KIBr2 (Pnma) by r2SCAN+rVV10 → bulk modulus 15 GPa